DFT results

PF₃-precovered Ru(0001) (2.9 PF₃ per nm²) with adsorbed N₂H₄, A = 1.02 nm² by rev-vdW-DF2 => total net Bader charge summed over the adsorbate atoms 0.28 e, work function change upon adsorption, ΔΦ -0.87 eV, highest harmonic vibrational frequency of the adsorbate 3388 1/cm
CH₃CH₂OH on Mo(110) in the presence of preadsorbed Cp (2.3 × 10¹⁴ cm⁻²), A = 1.75 nm² by rev-vdW-DF2 => total net Bader charge summed over the adsorbate atoms -0.11 e, work function change upon adsorption, ΔΦ -0.05 eV, highest harmonic vibrational frequency of the adsorbate 3152 1/cm